DFT results

When a single Mo adatom at a close-packed step of Pt(100) is calculated with PBEsol (remark: the adatom is metastable, as it's lower once it enters or rearranges the surface; functionals disagree on its spin), the energy change on moving from the terrace to the foot of the step is -0.388 eV.